DFT results

Crystal; Case; Functional; Remark; Result
Si(110) with one H on each top Si atom; "etch step (*Si)(*SiH)SiF2 + H2O(g) → (*Si)SiF2(OH) + *SiH2 (H2O breaking the Si-Si chain bond; once the site has reacted with 1 HF), in-plane supercell area: 1.25 nm2"; transition-state theory on rev-vdW-DF2//r2SCAN+rVV10; r2SCAN+rVV10 missed its lab check on barriers; "log10 of the rate of crossing the barrier in s⁻¹ (from the gas at 1 Torr, per free site, 25 °C) -14.5; log10 of the rate of crossing the barrier in s⁻¹ (from the gas at 1 Torr, per free site, 250 °C) -7.5; log10 of the rate of crossing the barrier in s⁻¹ (from the gas at 1 Torr, per free site, 600 °C) -3.6; log10 of the rate constant of crossing the barrier in s⁻¹ (from the adsorbed state, 25 °C) -7.8"
OH-covered amorphous SiO2 (4.1 nm⁻²); etch step (*O)3Si(OH) + HI(g) → (*O)3SiI + H2O(g) (HI replacing OH), Si site, starting Si-O bonds (Å): 1.59, 1.61, 1.64, 1.65, cell 1.45 nm²; transition-state theory on ωB97M-V//r2SCAN+rVV10; "r2SCAN+rVV10 missed its lab check on barriers; a lower path may exist; one patch of a glass that a learned potential made; one site of one small amorphous model; the surface is metastable, as it has a lower form"; "log10 of the rate of crossing the barrier in s⁻¹ (from the gas at 1 Torr, per free site, 25 °C) -20.8; log10 of the rate of crossing the barrier in s⁻¹ (from the gas at 1 Torr, per free site, 250 °C) -10.7; log10 of the rate of crossing the barrier in s⁻¹ (from the gas at 1 Torr, per free site, 600 °C) -5.3; log10 of the rate constant of crossing the barrier in s⁻¹ (from the adsorbed state, 25 °C) -14.6; log10 of the rate constant of crossing the barrier in s⁻¹ (from the adsorbed state, 250 °C) -2.8; log10 of the rate constant of crossing the barrier in s⁻¹ (from the adsorbed state, 600 °C) 3.5"
clean silicon (001) surface with a 2×1 reconstruction; reaction Si2H6(g) → Si2H5* + H* (dissociative adsorption) at the two atoms of one dimer (bare Ge and bare Ge), 2.36 nm² simulation cell; transition-state theory on rev-vdW-DF2//r2SCAN+rVV10; r2SCAN+rVV10 missed its lab check on barriers; "log10 of the rate of crossing the barrier in s⁻¹ (from the gas at 1 Torr, per free site, 400 °C) 0.9; log10 of the rate of crossing the barrier in s⁻¹ (from the gas at 1 Torr, per free site, 600 °C) 1.1; log10 of the rate of crossing the barrier in s⁻¹ (from the gas at 1 Torr, per free site, 800 °C) 1.3; log10 of the rate of crossing the barrier in s⁻¹ (from the gas at 1 Torr, per free site, 1000 °C) 1.5; log10 of the rate constant of crossing the barrier in s⁻¹ (from the adsorbed state, 400 °C) 7.6; log10 of the rate constant of crossing the barrier in s⁻¹ (from the adsorbed state, 600 °C) 8.6"